LDA predicts that F6MnNaV (space group P42nm) has a net spin moment of 0.78 μB per atom. PBEsol gives Al2Mo (space group Fm-3m) (remark: doubtful) a net spin moment of 0.22 μB per atom. r²SCAN gives a sheet of titanium(III) bromide (TiBr3) (on the lattice of TiCl3) a net spin moment of 0.25 μB per atom. PBE+D3(BJ) gives MoS8V2W (space group P-6m2) (-2% uniaxial strain along [1-100]) a net spin moment of 0.12 μB per atom. PBE gives B6Fe3Rh20 (space group Fm-3m) a net spin moment of 0.37 μB per atom. PBE gives Cl4CuFe (space group Cmmm) a net spin moment of 0.75 μB per atom. r²SCAN gives CoO7RuSr3 (space group I4mm) a net spin moment of 0.00 μB per atom. PBEsol gives MnRbTe2 (space group I-4m2) (+3% biaxial strain in the (001) plane) a net spin moment of 1.00 μB per atom.